crystal & symmetry & system & functional & remark & A$_{iso}$(²⁹Si) [MHz] & silicon-29 dipolar hyperfine coupling constant (A∥ − A$_{iso}$)/2 [MHz] \\
\hline
diamond cubic Si & - & substitutional zinc impurity neighboring a substitutional aluminum impurity (ZnSi–AlSi), charge 0, spin 1/2, about Cs symmetry, nucleus: Si with 4 Si at 2.36 to 2.37 Å, 3.82 Å from the atom with the most spin, mean of 2 alike & DFT-HSE06 & the cell is far too small for this state; the isotropic part lacks core polarization & -4.95 & -2.94 \\
4H-SiC & P63mc & Cr on Si's site, 4H polytype, charge -2, spin 2, on the quasi-cubic site of Si, about C3v symmetry, nucleus: Si with 4 C at 1.83 to 1.91 Å, 3.07 Å from the atom with the most spin, mean of 3 alike & DD-PBE0 on HSE06 geometries & the isotropic part lacks core polarization & -6.13 & -0.67 \\
beta-Si$_3$N$_4$ & #176 & carbon at an interstitial site (C$_{i}$), charge +3, spin 1/2, about Cs symmetry, nucleus: Si with 4 N at 1.72 to 1.75 Å, 4.32 Å from the atom with the most spin & r2SCAN on HSE06 geometries & the isotropic part lacks core polarization & -15.4 & -1.66 \\
alpha-quartz SiO$_2$ & #154 & silicon vacancy neighboring zirconium at the silicon position (VSi–ZrSi), charge -1, spin 1/2, about C1 symmetry, nucleus: Si with 4 O at 1.61 to 1.62 Å, 4.15 Å from the atom with the most spin & DD-PBE0 on HSE06 geometries & the isotropic part lacks core polarization & -0.42 & -0.25 \\
sinoite (Si$_2$N$_2$O) & - & nitrogen vacancy neighboring an oxygen-on-nitrogen antisite defect (VN–ON), charge -1, spin 1/2, about C1 symmetry, nucleus: Si with 1 O at 1.64 Å and 3 N at 1.69 to 1.75 Å, 3.31 Å from the atom with the most spin & DD-PBE0 on HSE06 geometries & the isotropic part lacks core polarization & -57.8 & -3.29 \\